unmodified copper (100), ordered monolayer of the phosphonic acid C6H7O3P (R-PO(OH)2 → RPO3H* + ½ H2, R = phenyl), 4.51 molecules per nm², 2 per cell by rev-vdW-DF2 (remark: this kind of calculation missed its lab check; such changes were mostly too negative) => work function shift ΔΦ on coating -1.77 eV